Relaxed structures from a DFT study of the gas-phase ligand exchange MoOF4 + TiCl4 → MoOClF3 + TiCl3F

They can include metastable forms and fragments. Learned potentials proposed many of the starting structures.

The products' complex (4 Cl, 4 F, 1 Mo, 1 O and 1 Ti atoms, singlet), relaxed in ωB97X-D3(BJ):
11
pbc="F F F"
Mo -1.379 -0.733 0.534
F -1.996 0.187 -0.928
F 0.15 -1.066 -0.627
F 0.064 1.094 0.488
F -0.182 -1.179 1.848
O -2.211 -2.126 0.391
Ti 1.491 0.717 -0.615
Cl 1.201 0.706 -2.755
Cl 3.008 -0.666 0.058
Cl -2.639 0.452 1.941
Cl 2.493 2.612 -0.335
